* clean alpha-Al2O3 (0001), ordered monolayer of the sulfonic acid C4H10O3S (R-SO3H → RSO3* + H*, R = butyl, H* on a surface anion), 5.11 molecules per nm², 1 per cell: r2SCAN+rVV10 on rev-vdW-DF2 geometries (remark: not checked against measurements) SAM formation energy per molecule vs the unfunctionalized surface and gas-phase precursor (negative if exothermic) -2.88 eV
* bilayer of GaSe-type Ga2SSe (Se-Ga-Ga-S from the bottom) on H-MoTe2 in AbA AccA stacking, sites lettered from the bottom, anions in capitals, strained to a common lattice: rev-vdW-DF2 (remark: not checked against measurements) electrostatic potential offset between vacuum plateaus (top minus bottom) -249.0 mV
* amorphous InGaZnO4 of low density (5.53 g/cm³), Ga atom (neighbours O at 1.83, 1.93, 2.10 and 2.13 Å; H at 1.63 Å; nearest metal Zn at 2.79 Å; 1.63 Å from the defect) at an O vacancy holding two H (charge 0; as two H on metals; the missing O was bonded to 2 In, 1 Ga and 1 Zn; nearest metals Ga at 1.7 Å, Zn at 2.1 Å, In at 2.5 Å, In at 2.8 Å and Ga at 2.9 Å): HSE06 on r2SCAN geometries (remark: such values missed their lab check; a learned potential made the glass) ⁷¹Ga quadrupolar coupling constant C_Q 25.2 MHz, EFG tensor asymmetry 0.33
* Cr3Si-type Nb3Os, r2SCAN structure: LAK average Fermi velocity 5.20 ×10⁵ m/s
* added fluorine atom in amorphous W2N, in one cell, at the most stable site, with nearby atoms W 2.22, W 2.26, N 2.42, N 2.47, N 2.52, W 2.58 Å away, without zero-point energy: PBEsol on rescaled r2SCAN geometries (remark: not checked against measurements; the glass itself settled at a site, which makes this unsure; a most stable site has a host atom moved to another place, and a lower one may have been missed; a learned potential made the glass) solution energy Es per dissolved atom at the energetically preferred site, from F2 gas -2.94 eV
* *CHCC → *CH + *C2 on the Al-terminated (110) facet of Al3Ta: rev-vdW-DF2 C–C distance at the transition state (breaking bond) 1.85 Å, magnitude of the imaginary frequency at the transition state in the rigid-slab approximation 380 cm^-1, q_Bader(ads) at the TS -3.39 e, ZPVE correction to the forward barrier height -0.09 eV
* H-passivated Si0.5Ge0.5(100)-2×1 surface with one H atom per dimer atom, band of the Ge-H stretch of GeH bonded to three Si (one mode per cell) at the reacting site after the step Si-H* + MoO2Cl2 → Si-MoO2Cl* + HCl, 1.2 nm² cell: DFT (PBEsol) (remark: not checked against measurements; one random arrangement of the alloy; the product may have lower forms) IR band intensity per simulation cell (electric field along the surface normal) 10 km/mol
* aqueous cleavage of the Ge-F bond of Ge(OH)3-F by H2O2 (keeping its O-O bond), 3 further explicit waters, etchant at 1 mol/L, associative path: PBE0-D3(BJ)/SMD//B3LYP-D4 (remark: this method missed its lab check; in ωB97M-V/SMD it lies below a neighboring minimum, so is no barrier from that side) Gibbs free energy of the second transition state (H transfer) relative to the separated reactants at 25 °C 25.1 kJ mol⁻¹